{"compound": "SrCuCrAs2", "space_group": "#119", "system": "(100) facet, 8.0 Å slab", "method": "r²SCAN", "total magnetic moment per atom [μB per atom]": 0.60}
{"compound": "Al4SnSiSe2", "space_group": "#82", "method": "rSCAN", "E_form [eV atom⁻¹]": -0.34}
{"compound": "MgY2SiO6", "space_group": "R-3", "system": "neutral Mg vacancy, 40-atom cell", "method": "r2SCAN+D3(BJ)", "cell spin magnetic moment [Bohr magnetons]": 2, "largest local magnetic moment (spin contribution) [Bohr magnetons]": 0.211}
{"compound": "RhPtGe", "space_group": "F-43m", "method": "r2SCAN-L", "DOS within ~0.4 eV of EF [states/eV per atom]": 0.359}
{"compound": "AuAg5In2", "space_group": "Pbam", "system": "Li substituting for Ag (site 3 of 3), 1 in 20", "method": "HSE06", "DOS within ~0.4 eV of EF [states/eV per atom]": 0.248}
{"compound": "Mn3C2", "space_group": "#167", "system": "(0001) facet, 6.6 Å slab", "method": "r²SCAN", "vacuum work function [eV]": 4.87}
{"compound": "FeSi", "space_group": "#221", "experiment": "FeSi (P213): band gap 0.04 eV (approximate, correlated semiconductor, low-temperature gap)", "method": "HSE06", "calculated VBM–CBM gap [eV]": 0.00}
{"compound": "ScPS4", "space_group": "#2", "system": "sheet, 1 ML", "method": "HSE06+D3", "E_vac − E_CBM [eV]": 4.14}
{"compound": "γ-Ge3N4", "space_group": "#227", "experiment": "shear modulus 141 GPa (γ, spinel, nanoindentation)", "method": "PBEsol", "Voigt–Reuss–Hill shear modulus [GPa]": 168.2, "Hill Young's modulus EH [GPa]": 407.4, "C11 [GPa]": 380.1, "C12 [GPa]": 162.4, "C44 [GPa]": 225.2, "Hill-averaged Poisson ratio": 0.211}
{"compound": "NaHgPbSb", "space_group": "#216", "system": "Sn_Sb, sublattice concentration 1/8", "method": "LDA", "remark": "doubtful: it includes the strain energy of another functional's geometry", "substitutional energy [eV]": 0.17}
{"compound": "Ag2Co6CuIrAl6", "space_group": "I4mm", "method": "AM05", "total magnetic moment per atom [μB per atom]": 0.50}
{"compound": "CaZnP", "space_group": "#12", "system": "(001) facet, 18.8 Å slab", "method": "r²SCAN", "E_vac − E_CBM [eV]": 1.94}
{"compound": "Mn2Fe3Al4", "space_group": "#164", "system": "(10-10) facet, 3.5 Å slab", "method": "HSE06", "calculated VBM–CBM gap [eV]": 0.00}
{"compound": "MnFe2PdNi2", "system": "(110) film, thickness ~7 Å, Pt replacing the outermost Mn atoms", "method": "r²SCAN", "vacuum work function [eV]": 4.71}
{"compound": "pyrochlore Sc2Si2O7", "space_group": "Fd-3m", "system": "Sn substituting for Sc, 1 in 8", "method": "PET-OMat-S (machine-learned potential)", "substitutional energy [eV]": 6.95}
{"compound": "Pb2SnSSe2", "space_group": "P-3m1", "system": "(11-20) surface, 6.3 Å film", "method": "LDA", "vacuum work function [eV]": 4.29}
{"compound": "La2Cu3MnGe4", "space_group": "#21", "system": "Sb_Ge (site 1 of 3), sublattice concentration 1/12", "method": "MACE-MPA-0 (machine-learned potential)", "substitutional energy [eV]": 0.17}
{"compound": "MnGe4Se5", "space_group": "#79", "system": "(100) facet, 8.7 Å slab", "method": "r²SCAN", "largest local magnetic moment (spin contribution) [Bohr magnetons]": 4.383}
{"compound": "TiBiSe2", "space_group": "#187", "system": "V_Bi[0], 36-atom supercell, referenced to the pure elements", "method": "LDA", "remark": "doubtful: it includes the strain energy of another functional's geometry", "formation enthalpy [eV]": 0.82}
{"compound": "AlN", "space_group": "#136", "system": "(110) facet, 5.6 Å slab", "experiment": "AlN (wurtzite, P63mc): electron affinity 1.9 eV (298 K)", "method": "HLE17", "E_vac − E_CBM [eV]": 4.57}
{"compound": "BaSrY2F10", "space_group": "#12", "method": "PBEsol", "remark": "doubtful: the cells may differ in a second way, such as a distortion that only some of them made, so their differences needn't come from the stated change", "energy relative to the composition-weighted average of SrYF5 and BaYF5 in their Immm forms [meV per atom]": -7.343}
{"compound": "BaGe6", "space_group": "#11", "method": "r²SCAN", "lattice constant a [Å]": 4.767, "b lattice parameter [Å]": 12.52, "c-axis lattice parameter [Å]": 5.911}
{"compound": "Cu2HgSnS2Te2", "space_group": "#42", "system": "Ag_Hg, sublattice concentration 1/4", "method": "r2SCAN+SOC", "DOS within ~0.4 eV of EF [states/eV per atom]": 0.283}
{"compound": "Zr6C3O2", "space_group": "#12", "method": "HSE06", "volume [Å3/atom]": 13.6}